Simulation summary

When one Al atom on free-standing monolayer 1H-MoS2 with O in place of one S of the upper face (where it lands from below) is calculated with r2SCAN+rVV10 (remark: the spin state depends on the k-mesh), the Al magnetic moment (Hirshfeld) is 0.00 μB and the total spin magnetic moment is 1 μB.
We ran r2SCAN+rVV10 on one Al atom on a perfect, vacancy-free 1T-HfSe₂ ML sheet (freestanding) (at the transition state for passing through) (remark: the spin state depends on the k-mesh) and found that its Al magnetic moment (Hirshfeld) is 0.01 μB and its total spin magnetic moment is 1 μB.